DFT results

r2SCAN meta-GGA gives an In atom (bonded to 6 O; 3.99 Å from the defect) at an O vacancy holding two H (charge 0; as two H on metals; the missing O was bonded to 3 In and 1 Zn; nearest metals In at 2.1 Å, In at 2.3 Å, Zn at 2.3 Å, In at 2.4 Å and Zn at 2.9 Å) in InGaZnO4 (amorphous) (remark: not checked against measurements; a learned potential made the glass; includes a lasting rearrangement of the glass; with the core hole its sign may differ) an initial-state In 1s core-level binding energy shift relative to the In average in the defect-free film of 0.25 eV and an initial-state contribution to the In 1s binding energy shift, referenced to the same atom with no defect present of 0.11 eV.